DFT results

When Sn substituting for Au in purple plague (AuAl2) [Fm-3m] (12.5% Sn) is calculated with DFT-PBEsol, the near-Fermi-level density of states (DOS, window half-width ≈ 0.4 eV) is 0.240 states/eV per atom.